Calculated properties

CdCe2Pt2 (P4/mbm), (201) surface plane, top layer a half layer of Cd, then Ce by r2SCAN meta-GGA => moment within spheres of topmost atoms (Ce) 1.06 μB
Cu2FO4P (C2/c), (001) surface plane, top layer a half layer of Cu, then OF, 2 O, Cu, O, P, P, O, Cu, 2 O, OF, 2 Cu and OF by r2SCAN meta-GGA => moment within spheres of topmost atoms (Cu) 0.64 μB
Ce3CI5 (P-1) by r2SCAN meta-GGA => nearest neighbours (C–C) 1.42 Å, nearest neighbours (Ce–C) 2.35 Å, nearest neighbours (Ce–I) 3.11 Å
skutterudite IrP3 (Im-3), Ge replacing P (Ge_P), growth conditions giving the lowest defect formation energy by r2SCAN with HSE06 band edges => formation energy with Fermi level in mid gap -0.21 eV